orthorhombic S2 Te1 Tl2 (Cmc21) by mTASK (remark: doubtful) -> hole mass (harmonic mean over directions) 0.935 m_e